Simulation summary

C₂La₂N₄O (C2/c); r²SCAN; one-dimensional rms displacement of La atoms at 298 K 0.078 Å; one-dimensional rms displacement of C atoms at 298 K 0.089 Å; one-dimensional rms displacement of O atoms at 298 K 0.089 Å; one-dimensional rms displacement of N atoms at 298 K 0.103 Å
PdSbSe (P213); r²SCAN; one-dimensional rms displacement of Pd atoms at 298 K 0.084 Å; one-dimensional rms displacement of Sb atoms at 298 K 0.086 Å; one-dimensional rms displacement of Se atoms at 298 K 0.089 Å
Gd₃O₆Y (R3̄); r²SCAN; one-dimensional rms displacement of Gd atoms at 298 K 0.065 Å; one-dimensional rms displacement of Y atoms at 298 K 0.066 Å; one-dimensional rms displacement of O atoms at 298 K 0.080 Å
F₆FeLiMn (P321); r2SCAN+U; one-dimensional rms displacement of Li atoms at 298 K 0.134 Å; one-dimensional rms displacement of Mn atoms at 298 K 0.093 Å; one-dimensional rms displacement of Fe atoms at 298 K 0.088 Å; one-dimensional rms displacement of F atoms at 298 K 0.112 Å
Ba₂CuP₃Zn₂ (P6₃/mmc); r²SCAN; one-dimensional rms displacement of Ba atoms at 298 K 0.092 Å; one-dimensional rms displacement of Cu atoms at 298 K 0.096 Å; one-dimensional rms displacement of Zn atoms at 298 K 0.101 Å; one-dimensional rms displacement of P atoms at 298 K 0.086 Å
BaNb₇O₉ (P4/mmm); r²SCAN; one-dimensional rms displacement of Ba atoms at 298 K 0.081 Å; one-dimensional rms displacement of Nb atoms at 298 K 0.052 Å; one-dimensional rms displacement of O atoms at 298 K 0.069 Å
YHSe (P-6m2); r²SCAN; one-dimensional rms displacement of Y atoms at 298 K 0.067 Å; one-dimensional rms displacement of H atoms at 298 K 0.140 Å; one-dimensional rms displacement of Se atoms at 298 K 0.072 Å
NiO₆RhTe (P4₂nm); r2SCAN+U; one-dimensional rms displacement of Ni atoms at 298 K 0.059 Å; one-dimensional rms displacement of Rh atoms at 298 K 0.048 Å; one-dimensional rms displacement of Te atoms at 298 K 0.049 Å; one-dimensional rms displacement of O atoms at 298 K 0.072 Å
BiIn₂NiO₆ (R3); r2SCAN+U; one-dimensional rms displacement of Bi atoms at 298 K 0.072 Å; one-dimensional rms displacement of Ni atoms at 298 K 0.074 Å; one-dimensional rms displacement of In atoms at 298 K 0.071 Å; one-dimensional rms displacement of O atoms at 298 K 0.086 Å
B₂CoGeO₆ (R3̄); r2SCAN+U; one-dimensional rms displacement of Co atoms at 298 K 0.065 Å; one-dimensional rms displacement of Ge atoms at 298 K 0.053 Å; one-dimensional rms displacement of B atoms at 298 K 0.063 Å; one-dimensional rms displacement of O atoms at 298 K 0.066 Å
LaCoGe (P4/nmm); r²SCAN; one-dimensional rms displacement of La atoms at 298 K 0.084 Å; one-dimensional rms displacement of Co atoms at 298 K 0.088 Å; one-dimensional rms displacement of Ge atoms at 298 K 0.084 Å
B33 NiTi; r²SCAN; one-dimensional rms displacement of Ti atoms at 298 K 0.078 Å; one-dimensional rms displacement of Ni atoms at 298 K 0.083 Å